Relaxed structures from a DFT study of V on Al's site at the threading mixed (a+c) dislocation in AlN (P63mc)

They can include metastable forms and reference structures, such as a clean host or a free molecule. Learned potentials proposed many of the starting structures, and made any amorphous part.

The defect in the dipole's cell (Al335N336V, charge +1, net moment 1 μB), relaxed in r2SCAN:
672
Lattice="18.421 -18.8895 1.8583 18.7425 18.8895 -2.6399 0 0 9.9566" pbc="T T T"
N 22.892 11.656 -1.549
N 16.702 11.751 -1.46
Al 27.482 7.238 -1.415
N 19.831 11.696 -1.423
Al 25.934 9.856 -1.276
N 21.567 14.375 -1.278
N 15.351 14.517 -1.33
Al 13.493 9.935 -1.152
N 18.499 14.413 -1.237
Al 24.431 7.209 -1.085
Al 26.064 4.58 -1.049
Al 15.109 7.202 -1
Al 22.874 9.872 -1.004
Al 24.461 12.522 -1.024
N 20.398 17.099 -0.965
Al 18.258 7.213 -0.886
Al 21.365 7.201 -0.914
Al 16.654 9.918 -0.938
Al 19.787 9.892 -0.891
Al 15.138 12.653 -0.914
N 17.321 17.161 -0.936
Al 27.894 2.031 -0.767
Al 16.834 4.514 -0.8
Al 19.956 4.518 -0.772
Al 23.034 4.519 -0.846
Al 18.309 12.594 -0.784
Al 21.41 12.568 -0.821
Al 24.845 1.851 -0.677
Al 34.498 0.993 -0.628
Al 31.41 1.24 -0.646
Al 18.68 1.818 -0.582
Al 21.766 1.819 -0.606
Al 17.047 15.341 -0.564
Al 20.097 15.285 -0.565
Al 29.567 -0.487 -0.502
Al 23.575 -0.876 -0.387
Al 26.639 -0.796 -0.39
N 31.868 4.675 -0.312
Al 18.929 18.019 -0.254
Al 9.443 0.451 -0.072
Al 33.411 3.708 -0.089
Al 28.506 -3.445 0.024
N 7.097 4.414 -0.014
Al 6.555 0.778 0.056
Al 3.5 0.869 0.068
Al 13.178 -3.684 0.229
N 28.97 4.651 0.319
N 8.836 7.101 0.301
Al 5.432 3.538 0.39
Al 30.309 -6.197 0.512
N 10.375 4.271 0.477
N 27.431 7.254 0.464
N 10.406 9.919 0.454
N 8.717 -4.668 0.627
Al 8.622 3.431 0.602
N 25.893 9.883 0.609
Al 11.765 -6.374 0.702
Al 30.541 3.903 0.72
Al 7.194 6.206 0.7
N 11.965 7.119 0.651
N 7.17 -7.277 0.786
N 26.049 4.559 0.831
N 24.41 7.211 0.801
N 13.519 9.955 0.765
Al 29.009 6.411 0.879
N 15.125 7.197 0.912
N 22.847 9.889 0.888
N 24.409 12.562 0.864
Al 10.253 -9.02 0.97
Al 10.272 -3.877 0.992
N 32.687 -1.514 0.96
N 13.679 4.412 0.962
N 23.044 4.506 1.047
Al 10.362 6.121 1.04
N 18.267 7.209 1.018
N 21.363 7.2 0.982
Al 27.467 9.011 1.034
N 16.662 9.927 0.969
N 19.777 9.905 1.008
N 15.162 12.682 0.994
N 27.948 1.956 1.116
N 16.855 4.496 1.108
N 19.974 4.505 1.128
N 18.287 12.622 1.119
N 21.371 12.598 1.075
Al 8.743 -6.416 1.197
N 5.823 -4.577 1.164
N 31.447 1.376 1.25
N 24.878 1.82 1.223
Al 11.936 8.97 1.194
N 34.519 1.06 1.28
N 12.503 1.61 1.327
N 15.608 1.762 1.311
N 18.704 1.8 1.321
N 21.794 1.8 1.295
Al 25.977 6.348 1.303
N 20.025 15.321 1.334
N 16.931 15.358 1.333
Al 32.619 -3.254 1.366
N 29.566 -0.52 1.365
Al 27.614 3.747 1.385
Al 13.556 6.256 1.417
Al 24.406 8.985 1.367
Al 13.524 11.782 1.361
N 7.796 -1.97 1.497
N 20.525 -0.909 1.528
N 23.607 -0.901 1.513
N 26.674 -0.84 1.502
Al 12.163 3.437 1.539
Al 22.926 6.304 1.541
Al 15.076 9.02 1.462
Al 22.911 11.651 1.54
N 4.729 -1.836 1.607
N 11.321 -1.333 1.63
N 14.354 -0.997 1.631
N 17.44 -0.92 1.565
Al 24.613 3.631 1.638
Al 16.714 6.313 1.597
Al 19.838 6.309 1.633
Al 18.223 9.009 1.585
Al 21.332 8.987 1.553
Al 16.701 11.717 1.607
N 18.866 18.053 1.642
N 22.324 -14.388 1.713
N 19.207 -14.339 1.731
Al 7.385 -3.751 1.725
N 19.241 -3.615 1.75
N 22.34 -3.618 1.729
Al 34.32 -0.745 1.653
Al 15.322 3.58 1.715
Al 21.548 3.61 1.75
Al 19.833 11.683 1.656
N 25.473 -3.589 1.793
Al 31.318 -0.48 1.791
N 9.415 0.483 1.79
Al 18.451 3.612 1.773
N 33.385 3.79 1.782
Al 15.326 14.429 1.784
Al 18.469 14.386 1.849
Al 21.552 14.354 1.808
N 16.15 -14.272 1.888
N 20.931 -11.686 1.872
N 24.08 -11.736 1.929
N 22.547 -9.02 1.931
N 20.937 -6.317 1.871
N 24.062 -6.32 1.907
N 16.173 -3.636 1.859
N 28.691 -3.475 1.935
N 6.563 0.818 1.946
Al 23.375 0.918 1.934
Al 26.484 0.999 1.876
Al 29.598 1.43 1.931
Al 18.846 -17.975 1.958
N 17.833 -11.646 1.971
N 19.428 -8.992 1.955
N 17.84 -6.31 1.957
Al 4.402 -3.645 1.982
Al 14.13 0.832 2.007
N 3.517 0.897 1.966
Al 17.198 0.896 1.988
Al 20.283 0.905 1.971
Al 33.049 2.013 2.05
N 16.34 -8.981 2.126
N 25.693 -9.026 2.051
N 27.214 -6.258 2.078
N 13.152 -3.76 2.096
Al 17.307 17.127 2.143
Al 20.376 17.073 2.114
Al 20.734 -15.294 2.218
N 14.765 -11.61 2.242
N 14.776 -6.343 2.179
Al 19.017 -1.803 2.205
Al 22.1 -1.8 2.179
Al 25.193 -1.758 2.19
Al 28.306 -1.625 2.18
Al 11.175 0.52 2.175
Al 17.665 -15.253 2.301
Al 15.947 -1.826 2.279
Al 9.49 -1.492 2.333
Al 6.349 -1.018 2.28
Al 3.254 -0.923 2.342
N 5.455 3.573 2.297
Al 22.473 -12.617 2.425
N 13.264 -8.974 2.442
N 30.41 -6.109 2.44
Al 17.738 -4.507 2.449
Al 20.809 -4.507 2.372
Al 23.926 -4.498 2.393
Al 12.901 -1.97 2.391
Al 19.373 -12.579 2.452
Al 20.98 -9.902 2.509
Al 19.401 -7.2 2.52
Al 22.501 -7.212 2.489
Al 27.114 -4.411 2.518
N 8.639 3.438 2.494
N 30.407 3.697 2.487
Al 16.317 -12.534 2.64
Al 17.898 -9.878 2.615
Al 24.101 -9.931 2.552
Al 25.639 -7.196 2.59
N 11.713 -6.343 2.581
Al 14.717 -4.553 2.648
N 7.223 6.225 2.609
N 11.723 -11.598 2.66
Al 27.24 -9.95 2.747
Al 16.342 -7.203 2.687
Al 8.197 1.593 2.65
Al 5.117 1.743 2.659
Al 2.039 1.806 2.668
Al 28.787 -7.12 2.846
N 10.143 -3.66 2.763
Al 31.954 4.607 2.804
N 28.954 6.363 2.759
Al 14.837 -9.854 2.874
N 10.202 -8.997 2.851
N 27.421 8.982 2.918
Al 13.294 -12.479 3.031
Al 13.294 -7.209 3.004
Al 7.101 4.374 3.048
N 10.418 6.125 2.963
N 8.686 -6.362 3.075
Al 11.703 -4.554 3.096
Al 30.447 -4.297 3.073
N 32.236 -3.417 3.112
N 11.972 8.962 3.11
N 25.926 6.311 3.19
Al 11.786 -9.852 3.259
N 27.521 3.666 3.252
N 13.583 6.244 3.327
N 24.368 8.968 3.256
N 13.544 11.797 3.279
Al 10.261 -7.248 3.444
N 12.142 3.45 3.431
Al 29.08 4.623 3.435
N 22.887 6.28 3.435
Al 8.804 7.083 3.36
N 15.092 9.023 3.373
N 21.311 8.983 3.449
N 22.891 11.657 3.429
N 34.248 -0.753 3.538
N 24.551 3.589 3.529
N 16.709 6.302 3.502
N 19.814 6.295 3.533
N 18.218 9.013 3.488
Al 10.372 9.9 3.51
N 16.706 11.745 3.517
N 7.282 -3.665 3.591
N 15.3 3.562 3.622
N 21.502 3.578 3.648
Al 10.417 4.292 3.561
Al 27.481 7.239 3.563
N 19.829 11.699 3.555
Al 8.836 -4.626 3.745
N 31.306 -0.535 3.658
N 18.417 3.588 3.677
Al 11.946 7.121 3.711
Al 25.934 9.857 3.703
N 18.475 14.419 3.749
N 21.559 14.377 3.702
N 15.327 14.498 3.676
N 23.329 0.878 3.836
N 26.437 0.949 3.779
N 29.549 1.328 3.821
Al 13.494 9.937 3.827
N 18.862 -17.944 3.86
Al 7.218 -7.257 3.883
N 4.326 -3.599 3.874
N 14.102 0.798 3.902
N 17.163 0.863 3.887
N 20.241 0.872 3.872
N 33.032 2.05 3.931
Al 26.064 4.58 3.929
Al 24.431 7.21 3.893
Al 13.655 4.451 4.023
Al 15.11 7.201 3.978
Al 16.655 9.916 4.041
Al 22.873 9.873 3.975
Al 24.46 12.522 3.955
N 20.392 17.099 4.015
N 17.31 17.153 4.042
N 20.749 -15.268 4.121
N 18.977 -1.837 4.103
N 22.064 -1.833 4.079
N 25.162 -1.799 4.09
N 28.261 -1.695 4.08
Al 32.662 -1.616 4.053
N 11.155 0.551 4.05
Al 23.034 4.519 4.132
Al 18.258 7.212 4.093
Al 21.365 7.201 4.065
Al 19.787 9.893 4.087
Al 15.143 12.642 4.072
N 17.67 -15.218 4.196
N 15.907 -1.865 4.175
N 9.431 -1.384 4.235
N 6.287 -0.964 4.182
N 3.191 -0.878 4.241
Al 27.895 2.031 4.214
Al 16.834 4.514 4.178
Al 19.957 4.517 4.206
Al 18.305 12.597 4.195
Al 21.408 12.569 4.158
N 19.371 -12.558 4.348
N 22.485 -12.594 4.327
Al 5.836 -4.599 4.262
N 17.696 -4.536 4.342
N 20.781 -4.53 4.271
N 23.91 -4.521 4.298
N 12.881 -2.025 4.27
Al 31.413 1.244 4.34
Al 24.847 1.85 4.301
N 20.975 -9.894 4.409
N 19.378 -7.209 4.416
N 22.495 -7.219 4.392
N 27.102 -4.444 4.436
Al 34.505 1 4.362
Al 12.504 1.674 4.397
Al 15.591 1.791 4.386
Al 18.681 1.818 4.397
Al 21.768 1.818 4.372
Al 16.982 15.337 4.415
Al 20.081 15.286 4.413
N 16.299 -12.51 4.526
N 17.876 -9.871 4.507
N 24.113 -9.925 4.459
N 25.653 -7.207 4.503
N 14.656 -4.589 4.532
Al 29.575 -0.489 4.472
N 8.144 1.657 4.541
Al 17.389 -17.022 4.589
N 16.299 -7.217 4.576
Al 7.743 -2.045 4.596
Al 17.422 -0.896 4.642
Al 20.501 -0.89 4.605
Al 23.582 -0.877 4.591
Al 26.654 -0.802 4.579
N 1.989 1.845 4.566
N 5.072 1.79 4.558
N 27.27 -9.957 4.661
Al 4.701 -1.868 4.686
Al 11.293 -1.213 4.726
Al 14.34 -0.955 4.707
N 31.87 4.68 4.668
Al 18.915 18.014 4.723
Al 19.249 -14.366 4.814
Al 22.347 -14.415 4.788
N 14.797 -9.863 4.76
N 28.826 -7.142 4.762
Al 19.226 -3.597 4.828
Al 22.315 -3.599 4.801
Al 25.436 -3.563 4.849
N 13.245 -12.504 4.91
N 13.237 -7.237 4.888
Al 20.927 -6.305 4.948
Al 16.171 -3.609 4.945
Al 9.443 0.451 4.906
Al 33.412 3.712 4.89
Al 16.213 -14.303 4.982
Al 20.946 -11.697 4.95
Al 24.073 -11.749 4.998
Al 19.438 -8.989 5.037
Al 22.54 -9.017 5.005
Al 17.845 -6.296 5.04
Al 24.039 -6.307 4.98
N 11.618 -4.634 4.965
N 30.339 -4.3 4.964
Al 28.606 -3.446 5.05
Al 6.556 0.777 5.035
Al 3.501 0.869 5.047
N 7.096 4.412 4.963
Al 17.869 -11.656 5.058
N 11.738 -9.878 5.14
Al 25.669 -9.03 5.117
Al 27.179 -6.248 5.145
Al 16.367 -8.978 5.215
Al 13.178 -3.684 5.207
Al 14.82 -11.629 5.335
N 10.202 -7.28 5.323
Al 14.797 -6.322 5.274
N 28.964 4.656 5.296
N 8.833 7.095 5.277
Al 5.432 3.537 5.368
N 27.43 7.256 5.443
N 10.396 9.903 5.425
Al 13.308 -8.984 5.537
Al 30.341 -6.151 5.494
N 10.375 4.269 5.455
N 8.716 -4.668 5.605
Al 8.622 3.43 5.58
N 11.964 7.117 5.629
N 25.892 9.884 5.587
Al 11.765 -6.373 5.681
Al 30.537 3.916 5.695
Al 7.192 6.202 5.677
N 13.517 9.948 5.745
Al 11.782 -11.622 5.759
N 7.169 -7.276 5.764
N 26.049 4.559 5.81
N 24.409 7.211 5.78
N 24.408 12.562 5.842
Al 10.253 -9.02 5.948
N 32.651 -1.591 5.944
N 13.679 4.412 5.94
Al 29.008 6.414 5.858
N 15.125 7.195 5.891
N 16.661 9.928 5.948
N 22.847 9.889 5.867
Al 10.271 -3.877 5.97
N 23.043 4.507 6.025
Al 10.361 6.119 6.018
N 18.267 7.21 5.996
N 21.362 7.201 5.96
Al 27.466 9.012 6.013
N 19.776 9.905 5.986
N 15.151 12.675 5.979
N 5.82 -4.576 6.142
Al 32.284 -3.405 6.143
N 27.947 1.955 6.096
N 16.854 4.496 6.086
N 19.974 4.505 6.106
N 18.284 12.621 6.097
N 21.37 12.597 6.054
Al 8.742 -6.416 6.175
N 31.448 1.349 6.234
N 24.875 1.823 6.2
Al 11.932 8.966 6.171
N 29.555 -0.538 6.344
N 34.51 1.033 6.263
N 12.503 1.61 6.305
N 15.608 1.762 6.29
N 18.703 1.8 6.299
N 21.792 1.801 6.273
Al 25.976 6.348 6.282
Al 24.406 8.986 6.345
Al 13.518 11.774 6.341
N 20.021 15.321 6.312
N 16.915 15.357 6.313
Al 27.614 3.747 6.365
Al 13.555 6.255 6.395
Al 15.075 9.019 6.44
N 17.337 -16.991 6.485
N 7.794 -1.97 6.475
N 17.439 -0.92 6.543
N 20.522 -0.908 6.506
N 23.601 -0.9 6.49
N 26.658 -0.834 6.474
Al 12.162 3.436 6.517
Al 22.925 6.305 6.519
Al 21.331 8.988 6.531
Al 22.91 11.651 6.518
N 4.727 -1.836 6.585
N 11.321 -1.333 6.608
N 14.353 -0.997 6.609
Al 34.28 -0.791 6.622
Al 24.611 3.633 6.616
Al 16.714 6.312 6.575
Al 19.838 6.31 6.611
Al 18.222 9.01 6.563
Al 16.696 11.722 6.588
Al 19.832 11.683 6.634
N 18.859 18.051 6.62
N 22.324 -14.388 6.691
N 19.208 -14.338 6.71
Al 7.383 -3.751 6.703
N 19.239 -3.615 6.727
N 22.333 -3.617 6.704
Al 15.322 3.58 6.694
Al 21.547 3.61 6.728
Al 15.271 14.456 6.7
N 20.935 -6.317 6.849
N 16.172 -3.636 6.837
N 25.452 -3.591 6.757
Al 31.311 -0.513 6.768
N 9.415 0.483 6.768
Al 18.45 3.612 6.752
N 33.386 3.78 6.759
Al 18.457 14.388 6.815
Al 21.549 14.354 6.784
Al 18.849 -17.974 6.939
N 16.151 -14.27 6.867
N 20.931 -11.687 6.85
N 24.078 -11.738 6.907
N 17.833 -11.645 6.949
N 19.427 -8.992 6.934
N 22.546 -9.021 6.909
N 17.84 -6.31 6.935
N 24.057 -6.321 6.886
N 6.562 0.817 6.924
N 3.515 0.896 6.945
Al 20.282 0.906 6.949
Al 23.373 0.919 6.912
Al 26.477 1.003 6.852
Al 29.6 1.422 6.906
N 25.689 -9.031 7.028
Al 4.397 -3.645 6.961
N 28.598 -3.465 6.952
Al 14.129 0.832 6.985
Al 17.198 0.896 6.966
Al 33.046 1.999 7.024
N 16.34 -8.981 7.104
N 27.202 -6.265 7.058
N 13.151 -3.76 7.074
Al 17.295 17.124 7.111
Al 20.372 17.073 7.089
Al 20.734 -15.294 7.197
N 14.766 -11.608 7.22
N 14.776 -6.343 7.157
Al 19.015 -1.803 7.183
Al 22.094 -1.799 7.156
Al 25.18 -1.759 7.163
Al 28.264 -1.601 7.164
Al 11.175 0.52 7.154
Al 17.666 -15.251 7.281
Al 20.804 -4.507 7.35
Al 15.947 -1.826 7.257
Al 9.489 -1.492 7.311
Al 6.347 -1.019 7.258
Al 3.249 -0.924 7.32
N 5.454 3.572 7.275
Al 19.373 -12.578 7.43
Al 22.472 -12.618 7.403
N 13.264 -8.974 7.421
N 30.376 -6.181 7.419
Al 17.736 -4.507 7.427
Al 23.91 -4.498 7.368
Al 12.901 -1.97 7.37
Al 20.979 -9.903 7.487
Al 24.098 -9.934 7.53
Al 19.4 -7.2 7.498
Al 22.497 -7.214 7.467
Al 27.04 -4.425 7.506
N 8.639 3.437 7.471
N 30.408 3.692 7.459
Al 16.317 -12.532 7.619
N 11.722 -11.597 7.639
Al 17.898 -9.878 7.594
Al 25.628 -7.204 7.568
N 11.713 -6.343 7.559
Al 14.717 -4.553 7.626
Al 8.196 1.592 7.629
Al 5.115 1.742 7.638
Al 2.036 1.804 7.646
N 7.221 6.222 7.587
Al 27.234 -9.96 7.722
Al 16.342 -7.203 7.666
N 10.143 -3.66 7.741
N 28.955 6.361 7.738
N 10.202 -8.996 7.829
Al 28.758 -7.154 7.832
Al 31.956 4.6 7.78
Al 14.837 -9.853 7.853
V 30.263 -4.269 7.909
N 10.417 6.123 7.941
N 27.421 8.981 7.896
Al 13.294 -12.476 8.01
Al 13.294 -7.208 7.983
N 32.15 -3.439 8.026
Al 7.1 4.372 8.027
N 8.686 -6.362 8.054
Al 11.703 -4.554 8.075
N 11.969 8.959 8.089
Al 11.786 -9.851 8.237
N 27.521 3.667 8.231
N 25.926 6.311 8.168
N 24.369 8.967 8.234
N 13.583 6.244 8.305
Al 8.802 7.078 8.339
N 13.533 11.799 8.256
Al 10.261 -7.248 8.422
N 12.142 3.449 8.409
Al 29.083 4.62 8.414
N 22.887 6.28 8.414
N 15.091 9.024 8.351
N 21.311 8.982 8.427
N 34.229 -0.768 8.511
N 24.551 3.589 8.508
Al 10.417 4.292 8.54
N 16.709 6.303 8.48
N 19.813 6.295 8.511
N 18.217 9.015 8.466
Al 10.361 9.884 8.495
N 7.281 -3.665 8.569
N 31.293 -0.546 8.643
N 15.3 3.562 8.6
N 21.502 3.579 8.627
Al 8.835 -4.626 8.723
N 18.417 3.588 8.655
Al 11.946 7.119 8.69
N 18.859 -17.948 8.839
N 23.327 0.88 8.814
N 26.433 0.95 8.757
N 29.545 1.325 8.794
Al 7.218 -7.257 8.862
N 4.325 -3.599 8.852
N 14.102 0.798 8.881
N 17.163 0.863 8.865
N 20.24 0.872 8.85
N 33.028 2.045 8.905
Al 32.638 -1.652 8.998
N 11.155 0.552 9.029
Al 13.655 4.45 9.001
N 20.748 -15.269 9.099
N 18.975 -1.837 9.082
N 22.059 -1.833 9.058
N 25.152 -1.799 9.066
N 28.242 -1.684 9.061
N 17.668 -15.225 9.175
Al 5.835 -4.598 9.24
N 20.774 -4.531 9.25
N 12.881 -2.025 9.248
N 15.906 -1.865 9.153
N 9.43 -1.383 9.213
N 6.286 -0.964 9.16
N 3.189 -0.878 9.22
N 19.37 -12.561 9.326
N 22.484 -12.595 9.305
N 17.693 -4.536 9.32
N 23.888 -4.522 9.275
N 20.974 -9.896 9.387
N 24.11 -9.928 9.437
N 19.375 -7.21 9.394
N 22.489 -7.222 9.371
N 27.017 -4.454 9.413
Al 12.504 1.674 9.376
Al 15.591 1.791 9.364
N 16.298 -12.513 9.505
N 17.875 -9.873 9.486
N 25.64 -7.216 9.48
N 14.655 -4.589 9.51
N 8.143 1.658 9.519
N 1.987 1.844 9.544
N 5.072 1.79 9.537
Al 17.381 -17.033 9.565
N 27.263 -9.968 9.639
N 16.298 -7.218 9.555
N 30.063 -4.483 9.636
Al 7.743 -2.044 9.574
Al 17.421 -0.896 9.621
Al 20.498 -0.89 9.584
N 14.797 -9.864 9.739
N 28.793 -7.178 9.747
Al 4.7 -1.868 9.663
Al 11.292 -1.213 9.704
Al 14.339 -0.955 9.686
Al 19.247 -14.369 9.792
Al 22.346 -14.417 9.766
Al 19.222 -3.597 9.807
Al 22.304 -3.599 9.782
Al 25.398 -3.561 9.842
N 13.246 -12.508 9.888
Al 20.945 -11.699 9.929
N 13.237 -7.237 9.866
Al 20.924 -6.306 9.927
N 11.618 -4.635 9.943
Al 16.17 -3.609 9.923
Al 16.211 -14.308 9.959
Al 24.072 -11.751 9.976
Al 17.868 -11.658 10.036
Al 19.437 -8.99 10.015
Al 22.538 -9.019 9.984
Al 17.844 -6.297 10.019
Al 24.032 -6.308 9.958
N 11.738 -9.879 10.118
Al 25.665 -9.034 10.096
Al 27.159 -6.254 10.125
Al 16.366 -8.979 10.194
Al 14.819 -11.631 10.314
N 10.203 -7.28 10.301
Al 14.797 -6.322 10.252
Al 13.308 -8.985 10.515
Al 11.783 -11.624 10.738
N 17.333 -16.995 11.461
